## H abstraction from N2H4* forming NH2NH* and H* on Rh(111) functionalized with 1.3 acac per nm², 1.57 nm² cell, acac: acetylacetonate
harmonic transition-state theory on r²SCAN+rVV10//rev-vdW-DF2 results
remark: the same calculation in rev-vdW-DF2 missed its lab check on clean surfaces' barriers; the slab's lower magnetic state isn't used
log10(k_f/s⁻¹) at 200 °C: 4.3
log10(k_f/s⁻¹) at 300 °C: 5.8
log10(k_f/s⁻¹) at 400 °C: 6.9
log10(k_rev/s⁻¹) at 300 °C, per site at unit coverages: 2.3

## silicon oxycarbide (amorphous, 9 at% C, 0 at% H, model formula Si42C10O64), reaction Si-O + H2O → Si-OH + H-O of one molecule with one Si-O bond, attack on Si bonded to 3 O and 1 C, cleaving one typical 1.63 Å bond to O that bridges 2 Si at 139°
PBE0-D3(BJ) on r²SCAN+rVV10 geometries results
remark: the glass is a bond-switching model; the highest of 3 saddles
calculated E_g (Γ point, TS): 6.97 eV